DFT (r2SCAN) predicts that the (211) surface of Ga16AsN15 (Im-3m) (remark: perhaps lowered by a distortion) has a surface energy of 0.8 J/m².
DFT (r2SCAN) gives the (10-10) surface of YZn3P3 (P63/mmc) a surface energy of 0.7 J/m².
r2SCAN+rVV10 predicts that a K₃BP₂(111̄) slab (C2/c) has a surface energy of 0.3 J/m².
r2SCAN+U gives a CuV₂O₆(011̄) slab (P1̄) a surface energy of 0.5 J/m².
r2SCAN+U predicts that the (310) surface of CuMn2O5 (C2/c) has a surface energy of 1.2 J/m².
DFT (r2SCAN) predicts that a Zr₃Rh₄Ga₈(110) slab (Fm3̄m) has a surface energy of 1.5 J/m².
DFT (r2SCAN) predicts that a Cs₈In₂O₇(100) slab (P2₁/c) has a surface energy of 0.3 J/m².
DFT (r2SCAN) predicts that a Ca₃MgO₄(110) slab (Pm3̄m) has a surface energy of 1.1 J/m².
r2SCAN+rVV10 gives a LuScO₂(112̄3) slab (R3̄m) a surface energy of 1.4 J/m².
r2SCAN+rVV10 gives an ordered BaHf₀.₅Ti₀.₅O₃(211) slab (Fm3̄m) a surface energy of 1.5 J/m².
r2SCAN+rVV10 gives an Ag₂Te₂Se(111) slab (R3̄m) a surface energy of 0.4 J/m².
DFT (r2SCAN) predicts that a Sr₂PdIn₆(213̄0) slab (P3̄m1) has a surface energy of 0.6 J/m².
DFT (r2SCAN) gives a SrZnIn₃(110) slab (I4mm) a surface energy of 0.7 J/m².
DFT (r2SCAN) predicts that a La₂SnO₅(101) slab (Pnma) has a surface energy of 0.9 J/m².
r2SCAN+rVV10 gives the (12-1) surface of Ag4Zn3Al2 (P-1) a surface energy of 1.2 J/m².
DFT (r2SCAN) predicts that a Cr₂MnFeAl₂(001) slab (P4mm) has a surface energy of 2.2 J/m².